First-principles data

r2SCAN+rVV10 predicts that monoclinic Ta4PdCo2Se12 (C2/m) has a sliding energy barrier of 3.58 meV Å⁻² and an interlayer slip barrier (harder-to-shear interface if there are two) of 3.58 meV Å⁻². r2SCAN+U+rVV10 predicts that monoclinic V2OF8 (Cc) has a sliding energy barrier of 1.61 meV Å⁻².